Computed values

Q: What does PBEsol give for TaVSe5 (Pm)?
A: The net moment is 0.1 μB/atom.

Q: What does PBE+U give for Ba3RhFeO6 (R-3c)?
A: The net moment is 0.5 μB/atom.